Simulation summary

With GGA-PBEsol, we obtain for a slab cut parallel to the (110) plane of Au₄Si (t ≈ 8 Å, outermost Au atoms replaced with Cd) a DOS within ~0.2 eV of E_F of 0.409 states/eV per atom.

With HSE06@PBE, we obtain for the (112̄0) facet of LiBC (lithium borocarbide) (P6₃/mmc) (film 5.5 angstroms in thickness) an electron affinity (EA) of 3.0 eV.

With GGA-PBEsol, we obtain for a (11-20) film of HfAgZn (about 9 Å thick) a DOS within ~0.2 eV of E_F of 0.992 states/eV per atom.

Calculations on Hf substituting for Zr in ZrTi3Au4 (P4mm) (1 in 4) with r²SCAN yield a unit cell dimension a of 4.784 Å, a unit-cell edge length c of 6.152 Å, a mean dopant–neighbour distance over the 14 closest atoms of 3.039 Å and a relative change in volume per atom of -0.224 %.